Calculated properties

| crystal | symmetry | functional | lowest Γ-point phonon frequency excluding acoustic modes (imaginary reported as negative) [1/cm] |
|---|---|---|---|
| BeHg2Zn2Te5 | R3m, rhombohedral | PET-OMat-S (machine-learned potential) | 18.05 |
| NbReS3Se | P3m1, trigonal | rVV10 | 26.71 |